Calculated properties

Ga1 O4 V1 (F4̄3m), fixed AlVO₄ cell
functional: PBEsol+U
lowest Γ-point phonon frequency excluding acoustic modes (imaginary reported as negative): -153.4 cm^-1